We ran PBEsol on the (11-20) facet of CdZn2S2Te (space group P3m1) (8.1 Å thick) and found that its ionization potential (IP) is 5.52 eV.

When the (10-10) facet of Pb2Sn4S3Se3 (space group P-3m1) (7.2 Å thick) is calculated with r2SCAN, the ionization potential (IP) is 4.95 eV.

When an ultrathin sheet of PdSnS4 (space group P2/m) (1L nanosheet) is calculated with r2SCAN+D3(BJ), the ionization potential (IP) is 6.56 eV.

We ran LDA on I at the At position (I(At)) (2-fold site) in a sheet of LaAt3 (1/24 substitution) and found that its ionization potential (IP) is 5.84 eV.

We ran PBEsol on the (001) facet of MgZnSi2O6 (space group C2/c) (9.9 Å thick) and found that its ionization potential (IP) is 6.52 eV.

When a neutral Pd-on-Fe antisite (Pd(Fe)) in a sheet of FePd2O6 (36-atom supercell) is calculated with TM (remark: doubtful), the ionization potential (IP) is 7.21 eV.

When the (11-20) facet of GaBAs2 (space group P3m1) (14.6 Å thick) is calculated with PBEsol+D3(BJ), the ionization potential (IP) is 4.26 eV.

When the (11-20) facet of In3GaAs4 (space group P3m1) (4.2 Å thick) is calculated with rev-vdW-DF2, the ionization potential (IP) is 5.48 eV.

We ran HISS on the (110) facet of CoPS (space group P2_1/c) (11.3 Å thick) and found that its ionization potential (IP) is 5.31 eV.

When the (001) facet of InGaTe3 (space group P2_1/c) (11.0 Å thick) is calculated with PBEsol, the ionization potential (IP) is 5.02 eV.

We ran r2SCAN on the (010) facet of Cs2PbSbH (space group P2_1/m) (7.0 Å thick) and found that its ionization potential (IP) is 3.12 eV.

When the (010) facet of Li2NiO3 (space group C2/m) (12.6 Å thick) is calculated with HSE06 (remark: doubtful: differences from other cells or methods may come from unequal k-meshes, smearings or other settings), the ionization potential (IP) is 6.57 eV.